Calculated properties

α-PbO2-type SnO2 [No. 60] by PBE (remark: doubtful: the result may have an error that comes from the set-up or the analysis) => ⟨dNN⟩ (Sn site, 7-fold coordination) 2.259 Å